Calculated properties

According to PBE+D3(BJ), Al4Te2SeS (P3m1) (+1.5% biaxial strain in the (0001) plane) has a lowest optical phonon at the zone centre (negative if imaginary) of 21.18 cm⁻¹.
According to MACE-MPA-0+D3(BJ) (machine-learned potential), WZ GaAs (+1.5% uniaxial strain along [0001]) has a lowest optical phonon at the zone centre (negative if imaginary) of 66.79 cm⁻¹.
According to PET-OMat-S+D3(BJ) (machine-learned potential), GaAl4PAs4 (R3m) has a lowest optical phonon at the zone centre (negative if imaginary) of 47.52 cm⁻¹.
At the DFT-PBE level, marcasite-type OsSb2 shows a lowest optical phonon at the zone centre (negative if imaginary) of 91.65 cm⁻¹.